* Th$_2$SbTe$_5$ in Amm2, wavelength: 800, thickness: 10: DFT-PBEsol CIE 1976 colour parameter b* 4, C* (CIE L*C*h) 5, fraction of incident solar radiation absorbed by a flat surface 48 %, daylight transmittance at a film thickness of 10 nm 32 %, hyperbolic bandwidth 1.07 eV, difference in reflectivity between polarization directions at a wavelength of 800 nm 21 points
* RbZnSb in P63/mmc: DFT-HSE06 calculated E$_g$ (direct) 1.12 eV, ρ 4.42 g/cm^3, decomposition energy ΔE$_d$ (compound minus competing phases) -92 meV/atom
* BaCN$_2$ in R$\bar{3}$m: DFT-HSE06 calculated band gap 4.04 eV
* GdOsH$_6$ in P2/c: DFT-r2SCAN enthalpy of formation -0.24 eV atom⁻¹